Computed values

With r2SCAN, we obtain for monoclinic NbTi$_{5}$C$_{6}$ (C2/m) a V/N of 10 Å³ per atom. With HSE06, we obtain for the (11-20) surface of CaAuAs (P63mc) (11.0 Å film) a theoretical smallest direct gap of 1.089 eV. Calculations on VWRu (P4/nmm) with optB88-vdW (remark: doubtful: it includes the strain energy of another functional's geometry) yield a ΔH$_{f}$ of -0.1 eV/atom. With vdW-DF-cx, we obtain for tetragonal Y$_{4}$ScSe$_{4}$(1 1 0) surface (I4/m) (12.3 Å film) an electron work function of 2.9 eV. With PBEsol, we obtain for tetragonal Ba$_{4}$SbBiO (I4mm) a bulk elastic modulus of 34 GPa. With HSE06, we obtain for orthorhombic Mg$_{3}$RhGa$_{2}$(0 0 1) surface (Immm) (7.7 Å film) an electron work function of 3.7 eV. Calculations on orthorhombic In$_{3}$As$_{2}$Sb(1 1 0) surface (Cmc2$_{1}$) (8.6 Å film) with HISS+SOC (remark: doubtful: it includes the strain energy of another functional's geometry) yield an E$_{surf}$ of 0.5 J/m^2. With r2SCAN+rVV10, we obtain for the Se$_{\mathrm{Si}}$ defect (site 1 of 2) in keatite (SiO$_{2}$) (1 in 12) a ΔE$_{sub}$ of 8.3 eV. With r2SCAN+rVV10, we obtain for rhombohedral Ba$_{2}$IrNiZn$_{6}$(10-10) surface (R-3m) (7.6 Å film) an electron work function of 3.0 eV. Calculations on trigonal BaFeTeO$_{6}$(11-20) surface (P312) (5.1 Å film) with PBEsol yield a total magnetic moment per atom of 0.4 μB per atom. Calculations on orthorhombic Pd$_{5}$Zn$_{2}$Si(1 0 0) surface (Pbam) (10.7 Å film) with HSE06 yield a theoretical bandgap energy of 0.0 eV. With PET-OMat-S (machine-learned potential), we obtain for Zn substituting for Pt in Ir2Pt (Cmcm) (1 in 12) a ΔE$_{sub}$ of -0.5 eV.